Formula & Symmetry & Case & Method & Remark & Only stable charge state [e] \\
\hline
ordered Ga0.5Al0.5Sb & P-4m2, no. 115 & B_Ga defect, ordered alloy & DD-RSH-CAM & - & 0.00 \\
GaAl3P4 & P-43m & Gd on Ga's site, an ordered alloy & DD-RSH-CAM & - & 0.00 \\
BiSbTe3 & P2/m & S on Te's site, an ordered alloy, on the 2n site with 1 Sb + 2 Bi neighbours at a mean 3.04 Å & HSE06 & this method missed its lab check & 0.00 \\
ordered In0.5Al0.5P & P-4m2, no. 115 & B_Al defect & r²SCAN with HSE06 band edges & - & 0.00 \\
zinc-blende CdTe & - & Sr_Cd defect & DD-RSH-CAM & - & 0.00 \\
ordered In0.25Al0.75P & P-43m, no. 215 & K_i defect, ordered alloy & r²SCAN with HSE06 band edges & the carriers may be the host's own; a lower state may be missing; a further charge may be stable & 1 \\
wurtzite InN & P63mc & Er on In's site & HSE06 & this method missed its lab check & 0.00 \\
α-As2Te3 & C2/m & Se on Te's site, on the 4i site with 3 As neighbours at a mean 2.80 Å & r²SCAN+rVV10 with HSE06 band edges & a further charge may be stable; this method missed its lab check & 0.00 \\
rhombohedral Bi2Te3 & - & Gd_Bi defect & DD-RSH-CAM & this method missed its lab check & 0.00 \\
zinc-blende CdS & F-43m & Mn on Cd's site & HSE06 & this method missed its lab check & 0.00 \\
cubic ZnS & - & Mn_Zn defect & r²SCAN with HSE06 band edges & a further charge may be stable; this method missed its lab check & 0.00 \\
As2Se3 & C2/m, no. 12 & Li_i defect & r²SCAN+rVV10 with HSE06 band edges & the carriers may be the host's own; a lower state may be missing; a further charge may be stable; this method missed its lab check & 1 \\
ordered Mg0.5Zn0.5Se & P-4m2, no. 115 & O_Se defect, ordered alloy & HSE06 & - & 0.00 \\
ordered Ga0.75Al0.25P & P-43m, no. 215 & Sc_Ga defect, ordered alloy & HSE06 & - & 0.00 \\